Calculated properties

DFT (r2SCAN) gives Ag2 O9 Ra5 [I4/mmm] a crystallographic density Dx of 8.58 g cm⁻³, an energy above the convex hull of competing phases of 62 meV per atom, a cohesion energy of 4.18 eV/atom and a Fermi-level density of states of 0.28 per eV per atom. DFT (r2SCAN) predicts that B2 Ru1 Ti4 [Cmmm] has a crystallographic density Dx of 5.91 g cm⁻³, an energy above the convex hull of competing phases of 22 meV per atom, a cohesion energy of 6.07 eV/atom and a Fermi-level density of states of 0.68 per eV per atom.